HSE06 hybrid DFT run on KNaRu2O8 (C2/m) finished: largest sphere-integrated Ru moment magnitude = 0.39 μB, largest sphere-integrated O moment magnitude = 0.12 μB
r2SCAN meta-GGA run on MgCu6Ge2 (P4/mmm) finished: spectral reflectance R(λ) at 450 nm = 56 %, spectral reflectance R(λ) at 550 nm = 57 %, spectral reflectance R(λ) at 633 nm = 59 %, spectral reflectance R(λ) at 650 nm = 60 %
r²SCAN+rVV10 run on LaMg3As3 (P63/mmc) finished: E_above_hull = 19 meV per atom, cohesive energy = 3.76 eV/atom, theoretical density = 4.10 g cm⁻³
r²SCAN+rVV10 run on Ba6N2Te3 (R-3c) finished: elastic shear modulus = 20.5 GPa, elastic modulus = 51.8 GPa, Poisson's coefficient ν = 0.26, theoretical density = 5.52 g cm⁻³, bulk modulus B = 36.1 GPa, universal anisotropy factor A_U = 0.41
r²SCAN+U run on AgCu4F8 (C2/m) finished: magnetization = 0.18 T, spin polarization of the density of states at the Fermi level = -100 %
r²SCAN+U+rVV10 run on Cs5V2Cl12 (P-1) finished: closest V–Cl contact distance = 2.26 Å, closest Cs–Cl contact distance = 3.32 Å
r2SCAN meta-GGA run on SnNb5Se8 (C2/m) finished: elastic constant C46 = 7.6 GPa
r2SCAN meta-GGA run on Co3In2Ge2 (C2/m) finished: largest sphere-integrated spin magnetic moment = 0.99 μB